DFT results

We ran LDA on trigonal NaLiTiF6 in P312 (remark: doubtful) and found that its hole conductivity effective mass (directional harmonic mean) is 2.063 m_0. When monoclinic CuAgSbO3 in Pc is calculated with GGA-PBEsol (remark: doubtful), the hole conductivity effective mass (directional harmonic mean) is 2.837 m_0. We ran GGA-PBEsol on orthorhombic Cs2MgMnAg2S4 in C222 and found that its hole conductivity effective mass (directional harmonic mean) is 1.952 m_0, its maximum site-projected spin moment is 4.090 μB and its 50th-percentile optical transition energy is 5.446 eV. When orthorhombic TlKS in Pnma is calculated with GGA-PBEsol, the hole conductivity effective mass (directional harmonic mean) is 2.326 m_0, the modulus of rigidity (Hill average) is 6.81 GPa, the aggregate Young's modulus Y (VRH) is 17.72 GPa, the Hill-averaged Poisson ratio is 0.302 and the polycrystalline longitudinal elastic wave velocity vl is 2.137 km/s. We ran MS0 on trigonal RbGeBiI6 in P312 and found that its hole conductivity effective mass (directional harmonic mean) is 7.794 m_0. We ran r2SCAN+D3(BJ) on trigonal Sr2Al2Te5 in P-3m1 (at the lattice parameters of Ca2Al2Te5) and found that its hole conductivity effective mass (directional harmonic mean) is 0.512 m_0. We ran optB88-vdW on monoclinic BaSrSn2Se4 in P2/m (remark: doubtful) and found that its hole conductivity effective mass (directional harmonic mean) is 0.301 m_0. When tetragonal Na2AlBSe4 in I-4 is calculated with r2SCAN-L, the hole conductivity effective mass (directional harmonic mean) is 0.559 m_0. We ran vdW-DF2 on α-KrF2 in I4/mmm (at 4 GPa) (remark: doubtful) and found that its hole conductivity effective mass (directional harmonic mean) is 2.423 m_0. We ran GGA-PBEsol on tetragonal Cs3NbO4 in I-42m and found that its hole conductivity effective mass (directional harmonic mean) is 2.388 m_0, its modulus of rigidity (Hill average) is 7.14 GPa, its aggregate Young's modulus Y (VRH) is 19.78 GPa, its elastic stiffness constant C11 is 38.60 GPa and its elastic stiffness constant C12 is 22.92 GPa. When rhombohedral SrLa2ZrO6 in R-3 is calculated with GGA-PBEsol, the hole conductivity effective mass (directional harmonic mean) is 1.723 m_0. We ran vdW-DF-C09 on BaPbTe2 in P4/mmm and found that its hole conductivity effective mass (directional harmonic mean) is 0.422 m_0, its modulus of rigidity (Hill average) is 15.66 GPa, its aggregate Young's modulus Y (VRH) is 40.87 GPa, its elastic stiffness constant C11 is 62.97 GPa and its elastic stiffness constant C12 is 39.11 GPa. When monoclinic CdClI in P21/m (uniaxial [001] strain of +3.6%) is calculated with GLLB-SC (remark: doubtful), the hole conductivity effective mass (directional harmonic mean) is 0.734 m_0. We ran r²SCAN on Zn2SnSe4 in I-4 and found that its hole conductivity effective mass (directional harmonic mean) is 0.314 m_0. When trigonal PbCdSe2 in P3m1 is calculated with TM, the hole conductivity effective mass (directional harmonic mean) is 0.988 m_0. We ran BLYP on orthorhombic HfO2 in Pca21 and found that its hole conductivity effective mass (directional harmonic mean) is 1.868 m_0.